DFT results

* Ba$_{2}$HfTiO$_{6}$ [P4mm]: the study of doping limits (r²SCAN, against HSE06's band edges) CBM energy minus n-type Fermi-level pinning energy -0.59 eV, p-type Fermi-level pinning energy above the valence-band maximum 1.15 eV
* LiYI$_{4}$ [P2/c]: DFT-HSE06 theoretical direct band gap 3.95 eV